Simulation summary

crystal & symmetry & case & theory & energy of formation with atoms fixed at their unrelaxed positions [eV] \\
\hline
Ho$_{5}$S$_{7}$ & C2/m & neutral sulfur vacancy, 4i, frac. coords. 0.04 0 0.79, μ_S at the S-rich limit & r²SCAN & 5.00 \\